Calculated properties

the asymmetric 70° grain boundary (-1 -4 5 14)/(3 -2 -1 0) in hcp Zn / DFT-r2SCAN (remark: a lower structure may exist; may depend on the cell's size) / area-normalized excess volume: 0.14 Å